Simulation summary

## Nb10Mo (C2/m), neutral O interstitial, 33-atom cell
HSE06 hybrid DFT results
density of states within about 0.4 eV of the Fermi energy: 0.921 states/eV per atom

## KHg2AlS4 (I222), (001) surface, 12.7 Å film
HSE06 hybrid DFT results
electron affinity (EA): 3.7 eV

## Cd4STe3 (Cm)
TPSSh results
calculated bandgap energy: 1.1 eV

## Al4 Ba2 Cu1 Ga3 (P-4m2), neutral gallium vacancy defect (VGa) (4-fold site), supercell size: 30 atoms, reference: pure elements
r²SCAN+rVV10 results
E_f: 1.5 eV

## Cs1 F1 I1(110) slab (I4/mmm), thickness t = 6.2 Å
HSE12 results
remark: doubtful: it includes the strain energy of another functional's geometry
surface energy γ: 0.1 J/m2

## Mg4 Sn3 Zn1(110) slab (P4/mmm), thickness t = 9.1 Å
HSE06 hybrid DFT results
calculated bandgap energy: 0.0 eV

## CdZn4O5 (I-4)
N12 results
V/N: 13 A^3/atom

## As2 Cs2 In2 O1 (C2/m), selenium dopant on an arsenic site (SeAs), substituted fraction x = 1/8
GGA-PBEsol results
remark: doubtful: the k-mesh, or the interpolation on it, may be too coarse
energy of substitution: -0.5 eV

## Al8 Ni1 Y2 (P4/mmm), neutral aluminum self-interstitial (Al_i), supercell size: 33 atoms, reference: pure elements
MACE-MPA-0 (machine-learned potential) results
E_f: 0.8 eV

## LaCe5CoSn2 (Amm2)
GGA-PBEsol results
calculated bandgap energy: 0.0 eV

## Bi1 I2 Nd2 O8 Sb3 (I4mm)
GGA-PBEsol results
V/N: 18 A^3/atom

## NbV4Mn5 (P4/mmm), (101) surface, 8.5 Å film
SevenNet-l3i5 (machine-learned potential) results
surface energy γ: 2.9 J/m2